compound	symmetry	functional	average Bader volume of Sc [Å3]	average Bader volume of Hf [Å3]	average Bader volume of Nb [Å3]	average Bader volume of N [Å3]
Sc2Hf3NbN6	C2/m	r2SCAN meta-GGA	8.7	10.6	12.8	12.3